| Crystal | Symmetry | Case | Method | Calculated band gap [eV] |
|---|---|---|---|---|
| lithium borocarbide | P6_3/mmc | (11-20) facet, d_slab = 6.9 Å | PBE0@PBE | 2.31 |